Calculated properties

r2SCAN+rVV10 gives C6P2O5 (space group P321) a net magnetization of 0.00 μ_B/atom. r2SCAN gives Mg2S5 (space group Pc) a net magnetization of 0.00 μ_B/atom. r2SCAN+U gives NiBaRbO3 (space group Cmce) a net magnetization of 0.00 μ_B/atom. r2SCAN predicts that Li2CsBS3 (space group Pnma) has a net magnetization of 0.00 μ_B/atom. r2SCAN gives Al2MoNbTi4 (space group I4/mmm) a net magnetization of 0.00 μ_B/atom. r2SCAN+U gives NiSrO3 (space group C2/m) a net magnetization of 0.00 μ_B/atom. r2SCAN predicts that Be14Cu3Zr2 (space group R32) has a net magnetization of 0.00 μ_B/atom. r2SCAN+D4 gives NS2F6B (space group Imm2) a net magnetization of 0.00 μ_B/atom. HSE06 gives PON (space group Cc) a net magnetization of 0.00 μ_B/atom. PBE predicts that ilmenite-type MgNaCl3 has a net magnetization of 0.00 μ_B/atom. r2SCAN+rVV10 predicts that KFeI4 (space group P-1) has a net magnetization of 0.00 μ_B/atom. r2SCAN+D3 gives BiSbTeSe2 (space group R3m) a net magnetization of 0.00 μ_B/atom. PBE predicts that IrZnF7 (space group C2/m) has a net magnetization of 0.00 μ_B/atom. PBE gives NpRh3Sn2 (space group P6/mmm) a net magnetization of 0.67 μ_B/atom. r2SCANh predicts that Ti2Lu5LiO12 (space group P2_1/c) has a net magnetization of 0.00 μ_B/atom. r2SCAN gives Mn23Th6 (space group Fm-3m) a net magnetization of 1.02 μ_B/atom. r2SCAN+D4 gives Au3BiSe3 (space group R3c) a net magnetization of 0.00 μ_B/atom. r2SCAN+D4 gives LuO2H (space group P-42_1m) a net magnetization of 0.00 μ_B/atom. r2SCAN predicts that AgKC2O5 (space group P1) has a net magnetization of 0.00 μ_B/atom. r2SCAN0 gives CaZnF4 (space group I41/a) a net magnetization of 0.00 μ_B/atom. r2SCAN+U predicts that NiMn2PtO6 (space group Cmmm) has a net magnetization of 0.43 μ_B/atom. HSE06 predicts that RbLuO2 (space group R-3m) has a net magnetization of 0.00 μ_B/atom. r2SCAN+U predicts that RbCuMnF6 (space group C2/m) has a net magnetization of 0.33 μ_B/atom. r2SCAN gives Rh3Zr5Hf (space group Fmmm) a net magnetization of 0.00 μ_B/atom.